r²SCAN+rVV10 run on TlGeS2 [Pnma] finished: m*h,∥c = 0.45 m_0, effective hole mass parallel to a = 0.51 m_0, hole mass along the b-axis = 2.0 m_0
r²SCAN+rVV10 run on RbSb₂ (rubidium antimonide) [No. 12] finished: effective mass of holes at 7° to the ab-plane normal = 0.40 m_0, effective hole mass along a direction 7° from the a axis = 0.83 m_0, hole mass along the b-axis = 1.4 m_0
DFT-r2SCAN run on Sr₂IrNbO₆ (strontium iridium niobium oxide) [No. 11] finished: hole mass along the b-axis = 0.68 m_0
DFT-r2SCAN run on Hf₃Ni₄As₄ (hafnium nickel arsenide) [No. 121] finished: hole effective mass in the ab plane = 0.69 m_0, m*h,∥c = 0.67 m_0
DFT-r2SCAN run on Zr₂TiPd₄Sb₄ (zirconium titanium palladium antimonide) [No. 121] finished: hole effective mass in the ab plane = 0.42 m_0
DFT-r2SCAN run on BaBi2Ta2O9 [I4/mmm] finished: hole effective mass in the ab plane = 1.9 m_0, m*h,∥c = 40 m_0
r²SCAN+rVV10 run on TlAsTe₂ [No. 160] finished: hole effective mass in the ab plane = 0.52 m_0, m*h,∥c = 0.40 m_0
r²SCAN+U+rVV10 run on HgCoBr4 [P-42c] finished: hole effective mass in the ab plane = 1.6 m_0, m*h,∥c = 1.6 m_0
DFT-r2SCAN run on Li₂GaH₅ (lithium gallium hydride) [No. 141] finished: hole effective mass in the ab plane = 1.4 m_0, m*h,∥c = 8.7 m_0
DFT-r2SCAN run on BaAg₆O₄ (barium silver oxide) [No. 52] finished: hole mass along the b-axis = 2.0 m_0, effective hole mass parallel to a = 2.8 m_0, m*h,∥c = 4.0 m_0
DFT-r2SCAN run on Ra₂NpN₃ (radium neptunium nitride) [No. 67] finished: hole mass along the b-axis = 1.2 m_0, effective hole mass parallel to a = 1.4 m_0, m*h,∥c = 35 m_0
DFT-r2SCAN run on strontium tin oxide [No. 127] finished: hole effective mass in the ab plane = 2.7 m_0, m*h,∥c = 0.99 m_0
r²SCAN+rVV10 run on C11H9Cl2NO6 [P-1] finished: effective mass of holes in a direction inclined at 14° to [110] = 5.3 m_0, effective mass of holes in a direction inclined at 3° to [11̄0] = 7.6 m_0
r²SCAN+rVV10 run on C₉H₆O₄Zn [No. 14] finished: effective hole mass parallel to a = 0.82 m_0, hole mass along the b-axis = 12 m_0
r²SCAN+U run on MnV₂SbO₈ [No. 65] finished: hole mass along the b-axis = 0.28 m_0, m*h,∥c = 0.69 m_0
DFT-r2SCAN run on TlSr2AtO6 [R3] finished: hole effective mass in the ab plane = 1.0 m_0, m*h,∥c = 0.93 m_0
r²SCAN+U run on CaFe₄O₆ (calcium iron oxide) [No. 63] finished: hole mass along the b-axis = 15 m_0
DFT-r2SCAN run on CmZnSbO [No. 129] finished: hole effective mass in the ab plane = 0.22 m_0, m*h,∥c = 1.8 m_0
DFT-r2SCAN run on Ag₃CuS₂ (silver copper sulfide) [No. 1] finished: effective mass of holes in a direction inclined at 12° to [11̄0] = 0.32 m_0, effective mass of holes at 15° to the c-axis = 1.2 m_0, effective mass of holes in a direction inclined at 25° to [110] = 1.6 m_0
r²SCAN+U+rVV10 run on RbLiMnI₄ (rubidium lithium manganese iodide) [No. 82] finished: hole effective mass in the ab plane = 19 m_0, m*h,∥c = 11 m_0
r²SCAN+U run on CoRuF₆ (cobalt ruthenium fluoride) [No. 148] finished: hole effective mass in the ab plane = 32 m_0, m*h,∥c = 22 m_0
r²SCAN+rVV10 run on Ba₆As₂NBr₃ [No. 12] finished: effective hole mass along a direction 11° from the a axis = 3.2 m_0, hole mass along the b-axis = 4.0 m_0, effective mass of holes at 11° to the ab-plane normal = 17 m_0
r²SCAN+rVV10 run on CH₆BeBr₃P [No. 7] finished: hole mass along the b-axis = 7.2 m_0, effective mass of holes in a direction inclined at 7° to [101̄] = 48 m_0
DFT-r2SCAN run on monazite-type calcium selenate [No. 14] finished: effective mass of holes at 13° to the ab-plane normal = 6.8 m_0, hole mass along the b-axis = 7.7 m_0, effective hole mass along a direction 13° from the a axis = 22 m_0